DFT results

compound	space group	system	method	result
Mg₄RhCu₃	P4/mmm	Au(Rh), 1 of 4 replaced	r2SCAN	ΔE_sub -0.19 eV
Co2FeSi	Fm-3m	Re substituting for Si, 1 in 8	PBEsol	avg. dopant–NN distance (8 neighbors) 2.518 angstrom; relative change in mean atomic volume 0.614 %